DFT results

Q: What does HSE give for Si-site Ti in glassy SiN (atomic ratio Si:N = 42.9:57.1) (remark: this method failed its lab check in oxides; a learned potential made the glass; the carrier often lies away from the defect)?
A: The σ[ε(+1/0)] over sites, level referenced to the VBM is 0.17 eV, the σ[ε(-1/-2)] over sites, level referenced to the VBM is 0.38 eV and the σ[ε(0/-2)] over sites, level referenced to the VBM is 0.26 eV.

Q: What does r²SCAN give for melt-quenched amorphous Ni₀.₃₈Co₀.₃Fe₀.₂B₀.₁₂ (remark: a learned potential made the glass; some cells are partly ordered)?
A: The harmonic specific heat at 100 K is 0.235 kJ/(kg K), the harmonic specific heat at 150 K is 0.324 kJ/(kg K), the harmonic specific heat at 200 K is 0.374 kJ/(kg K), the harmonic specific heat at 250 K is 0.403 kJ/(kg K), the harmonic specific heat at 300 K is 0.422 kJ/(kg K) and the harmonic specific heat at 400 K is 0.443 kJ/(kg K).

Q: What does r²SCAN give for amorphous Al70Ta30 oxide (remark: a learned potential made the glass)?
A: The total dielectric constant (electronic + ionic) is 11.171.

Task: estimate the r2SCAN+rVV10 result for glassy Sb₀.₃₁Te₀.₆₂Se₀.₀₇ (remark: a learned potential made the glass).
Answer: mass density 5.826 g/cm3, Young's modulus E 21.040 GPa, ⟨CN⟩ 2.593, average bond distance 2.867 Å and energy of formation 0.003 eV per atom

Q: What does r2SCAN+rVV10 give for glassy hafnium silicon oxynitride (Si/(Hf+Si) = 0.29, N/(N+O) = 0.43) (remark: a learned potential made the glass)?
A: The Cahill-Pohl lower limit to the thermal conductivity at 300 K is 0.98 W/mK, the Cahill-Pohl minimum thermal conductivity at high temperature is 1.1 W/mK, the vL is 5.21 km/s and the shear wave speed is 2.75 km/s.

Q: What does r2SCAN+rVV10 give for glassy Al₀.₅₃Y₀.₂₄Hf₀.₂₃O₁.₆₁ (remark: a learned potential made the glass)?
A: The mass density is 5.39 g/cm3.

Task: estimate the HSE result for Zr-site vanadium in glassy Zr–Si–O (16.7 at.% Zr, 16.7 at.% Si and 66.7 at.% O) (remark: this method missed its lab check; a learned potential made the glass).
Answer: standard deviation over sites of the vertical charge transition level above the VBM, charge +1 to 0 0.45 eV, standard deviation over sites of the vertical charge transition level above the VBM, charge 0 to +1 0.33 eV, standard deviation over sites of the vertical charge transition level above the VBM, charge 0 to -1 0.40 eV, standard deviation over sites of the vertical charge transition level above the VBM, charge -1 to 0 0.37 eV and standard deviation over sites of the vertical charge transition level above the VBM, charge -2 to -1 0.56 eV

Q: What does r2SCAN+rVV10 give for glassy boron-carbon-hydrogen (25 at.% B, 61 at.% C and 14 at.% H, density 2.478 g/cm³) (remark: a learned potential made the glass; this method failed its lab check; its conductivities tend to be low)?
A: The Allen-Feldman thermal conductivity at 600 K is 2.45 W/mK.

Task: estimate the r2SCAN+rVV10 result for glassy silicon-nitrogen-hydrogen (38 at.% Si, 27 at.% N and 35 at.% H, density 2.098 g/cm³) (remark: a learned potential made the glass).
Answer: P 0.6 GPa

Task: estimate the r²SCAN result for melt-quenched amorphous Fe₀.₇₂Co₀.₁₅B₀.₁₃ (remark: a learned potential made the glass; this method failed its lab check).
Answer: vibrational contribution to the thermal conductivity at 300 K 0.93 W/mK

Task: estimate the r2SCAN+rVV10 result for glassy In₀.₇₁Ga₀.₂₃Sn₀.₀₆Ox (remark: a learned potential made the glass; this method failed its lab check; its conductivities tend to be low).
Answer: Allen-Feldman thermal conductivity at 600 K 0.891 W/mK

Q: What does r2SCAN+rVV10 give for glassy Si₀.₉₁O₀.₀₉ (density 2.122 g/cm³) (remark: a learned potential made the glass; this method failed its lab check; its conductivities tend to be low)?
A: The Allen-Feldman thermal conductivity at 600 K is 0.725 W/mK.

Q: What does r2SCAN+rVV10 give for glassy B₀.₅₅C₀.₃₃N₀.₁₂ (density 3.109 g/cm³) (remark: a learned potential made the glass; the glass is under strong stress)?
A: The mean Born effective charge of boron is 1.30 e, the mean Born effective charge of carbon is -1.33 e and the mean Born effective charge of nitrogen is -2.30 e.

Q: What does HSE give for a vacancy on the O site in glassy Ga–O (40 at.% Ga and 60 at.% O) (remark: this method missed its lab check; a learned potential made the glass)?
A: The standard deviation over sites of the vertical charge transition level above the VBM, charge +1 to +2 is 0.67 eV, the standard deviation over sites of the vertical charge transition level above the VBM, charge +1 to 0 is 0.29 eV, the standard deviation over sites of the vertical charge transition level above the VBM, charge 0 to +1 is 0.63 eV, the standard deviation over sites of the vertical charge transition level above the VBM, charge -1 to 0 is 0.41 eV and the standard deviation over sites of the vertical charge transition level above the VBM, charge -2 to -1 is 0.35 eV.

Task: estimate the r2SCAN+rVV10 result for glassy In–Ga–O (20 at.% In, 20 at.% Ga and 60 at.% O) (remark: a learned potential made the glass).
Answer: mass density 6.09 g/cm3

Task: estimate the r2SCAN+rVV10 result for glassy Ta₀.₆₉Ga₀.₂₆Bi₀.₀₅O₂.₁₉ (remark: a learned potential made the glass; this method failed its lab check; its conductivities tend to be low).
Answer: Allen-Feldman thermal conductivity at 100 K 0.347 W/mK, Allen-Feldman thermal conductivity at 150 K 0.463 W/mK, Allen-Feldman thermal conductivity at 200 K 0.547 W/mK, Allen-Feldman thermal conductivity at 250 K 0.609 W/mK, Allen-Feldman thermal conductivity at 400 K 0.715 W/mK and Allen-Feldman thermal conductivity at 500 K 0.751 W/mK